Calculated properties

1. dissociation of adsorbed CCHC to adsorbed CHC and C on the Ir(211) surface with atomic oxygen preadsorbed at a coverage of 5.5 nm⁻², slab cell with a surface area of 1.09 nm²: rev-vdW-DF2 stretched C–C distance of the dissociating bond in the transition state 2.27 Å, magnitude of the imaginary vibrational wavenumber at the saddle point, slab kept rigid 160 1/cm, net Bader charge of the adsorbate at the transition state -0.69 e, ZPVE correction to the forward barrier height -0.05 eV